First-principles data

According to RPBE//rev-vdW-DF2, the reaction Al(N(CH3)2)(iPr-amd)* → Al(N(CH3)2)* + iPr-amd* on Al/Ni-terminated NiAl(110) (iPr-amd: N,N'-diisopropylacetamidinate) (remark: this method puts whole depositions too far uphill) has a reaction energy with each species adsorbed separately of 0.99 eV.
At the RPBE//rev-vdW-DF2 level, the reaction ZrI4* + H* → ZrI3* + HI* on Si-terminated ZrSi2(021) (axes c < a < b) (remark: this method puts whole depositions too far uphill) shows a reaction energy with each species adsorbed separately of 1.21 eV.
At the optB88-vdW//rev-vdW-DF2 level, the reaction MoO(PhEt)* → Mo(PhEt)* + O* on Mo(111) (PhEt: ethylbenzene) (remark: this method puts whole depositions too far uphill) shows a reaction energy with each species adsorbed separately of -0.10 eV.
At the rev-vdW-DF2//r2SCAN+rVV10 level, the reaction Hf(NMe2)4 → C8H23HfN4* + H* (by C-H scission; Hf(NMe2)4 = tetrakis(dimethylamido)hafnium) at a full inhibitor layer of isopropanol (bound by iPrOH → C3H7O* + ½ H2; 3.8 per nm²) on bare Ru(0001) (1.57 nm² cell) (remark: not checked against measurements; the inhibitors move aside, over an unknown barrier) shows a ΔE_rxn (separated reactants → adsorbed products) of 0.15 eV.